According to DFT (PBEsol), Na_Li (6-fold site) in Li2MgCoF6 in #146 (1 in 8) has a substitution energy E_sub of 0.62 eV.

At the DFT (PBEsol) level, Cr_Si in ilmenite-type zinc metasilicate in #148 (1 in 8) shows a substitution energy E_sub of 3.07 eV.

At the r2SCAN meta-GGA level, Fe_Co in ZrCoNiSn in #216 (1 in 8) (remark: doubtful: the cells may be in different spin or electronic states, so their differences needn't come from the stated change) shows a substitution energy E_sub of -1.92 eV.

At the DFT-LDA level, Pb_Sr (10-fold site) in strontium orthovanadate (Sr3V2O8) in #166 (1 in 6) (remark: doubtful: it includes the strain energy of another functional's geometry) shows a substitution energy E_sub of 4.76 eV.